{"compound": "HfTaC2", "space_group": "P4/mmm, No. 123", "method": "r²SCAN", "energy of formation [eV/atom]": -0.91}
{"compound": "perovskite-type YRh3B", "space_group": "Pm-3m, No. 221", "method": "r²SCAN", "energy of formation [eV/atom]": -0.83}
{"compound": "Tl4Cu11Sn3O18", "space_group": "C2/m, No. 12", "method": "r2SCAN+U+rVV10", "energy of formation [eV/atom]": -1.00}
{"compound": "K5Na24", "space_group": "I-43m, No. 217", "method": "r²SCAN", "energy of formation [eV/atom]": 0.01}
{"compound": "Ta2Os5Ga2", "space_group": "Cmcm, No. 63", "method": "r²SCAN", "energy of formation [eV/atom]": -0.20}
{"compound": "Fe7Pd3", "space_group": "P4/mmm, No. 123", "method": "r²SCAN", "energy of formation [eV/atom]": -0.01}
{"compound": "Sr3Lu(BO3)3", "space_group": "Cmc21, No. 36", "method": "HSE06", "energy of formation [eV/atom]": -3.01}
{"compound": "tolovkite (IrSbS)", "space_group": "P213, No. 198", "method": "r2SCAN+rVV10", "energy of formation [eV/atom]": -0.60}
{"compound": "Hf2NbRh2B3", "space_group": "Cmcm, No. 63", "method": "PBEsol", "energy of formation [eV/atom]": -0.83}
{"compound": "Ta5C3N3", "space_group": "C2/m", "method": "r²SCAN", "energy of formation [eV/atom]": -0.81}
{"compound": "Cs4MgI6", "space_group": "R-3c, No. 167", "method": "r²SCAN", "energy of formation [eV/atom]": -1.64}
{"compound": "Cu2SiSe3", "space_group": "P31, No. 144", "method": "HSE06", "energy of formation [eV/atom]": -0.42}
{"compound": "Mg8ZnN6", "space_group": "P63/mcm, No. 193", "method": "r²SCAN", "energy of formation [eV/atom]": -0.79}
{"compound": "Mo3ZnSi5", "space_group": "C2, No. 5", "method": "r²SCAN", "energy of formation [eV/atom]": -0.36}
{"compound": "Ni20GaSn2B6", "space_group": "Fm-3m, No. 225", "method": "r²SCAN", "energy of formation [eV/atom]": -0.29}
{"compound": "Y3AsSe3", "space_group": "Pm-3m, No. 221", "method": "r2SCAN+rVV10", "energy of formation [eV/atom]": -2.01}
{"compound": "Zr3Ta2N4", "space_group": "P63/mmc, No. 194", "method": "r²SCAN", "energy of formation [eV/atom]": -1.59}
{"compound": "Ac3AsSe3", "space_group": "R3c", "method": "r²SCAN", "energy of formation [eV/atom]": -2.23}
{"compound": "Nb5S4", "space_group": "I4/m", "method": "r²SCAN", "energy of formation [eV/atom]": -1.02}
{"compound": "Bi7As9O23", "space_group": "P1", "method": "r2SCAN+rVV10", "energy of formation [eV/atom]": -1.33}
{"compound": "Cu2NiGe", "space_group": "P-3m1, No. 164", "method": "r²SCAN", "energy of formation [eV/atom]": -0.04}
{"compound": "Cs5As3O10", "space_group": "C2/c, No. 15", "method": "r2SCAN+rVV10", "energy of formation [eV/atom]": -1.83}
{"compound": "W2Al", "space_group": "P4/nmm, No. 129", "method": "r²SCAN", "energy of formation [eV/atom]": -0.06}
{"compound": "WIr4Pb", "space_group": "I4/mmm", "method": "r²SCAN", "energy of formation [eV/atom]": -0.13}